DFT results

We ran band alignment in DD-RSH-CAM (as a correction to r²SCAN) on the (010) surface of BaSrHf2O6 (barium strontium hafnium oxide) (Imm2) (against: Si) and found that its barrier for electrons from silicon by DD-RSH-CAM is 4.67 eV, its barrier for holes from silicon by DD-RSH-CAM is 0.99 eV and its limiting barrier from silicon by DD-RSH-CAM is 0.99 eV.